Calculated properties

formula	system	theory	remark	result
CH3C(C)CCH2 adsorbed on the Ru (0001) facet	-	r2SCAN+rVV10//rev-vdW-DF2	the same calculation in rev-vdW-DF2 missed its lab check	formation energy (reference species: CH4(g), H2(g)) 4.15 eV
gaseous Ta(NtBu)⁻	triplet, anion of: (tert-butylimido)tantalum	ωB97X-D3(BJ)	-	Hirshfeld partial charge on tantalum -0.45 e; net Hirshfeld charge on the t-butylimido ligand -0.55 e; Hirshfeld spin on Ta 2.02; net spin on the NC(CH₃)₃ ligand by Hirshfeld partitioning -0.02